Computed values

Q: What does ωB97M-V/SMD//B3LYP-D4 with no outer waters give for aqueous [Cu(C2F3O2)(H2O)5]⁺ (octahedral, doublet, ligand bound by 1 carboxyl O; ligand, in any protonation state: trifluoroacetate)?
A: The Wiberg bond order from Cu to the ligand's carboxyl O is 0.22, the lowest Wiberg bond order from Cu to water is 0.07 and the highest Wiberg bond order from Cu to water is 0.19.